Simulation summary

crystal; symmetry; theory; calculated whole band gap of the insulating spin [eV]
AgCu4F8; C2/m; r²SCAN; 2.81